formula, symmetry, case, method, mean Ir–neighbor distance (10 nearest neighbors) [angstrom]
NiIrGe₂, "Pmc2₁, orthorhombic", "superlattice, 1/1 stacking", DFT (r2SCAN), 2.663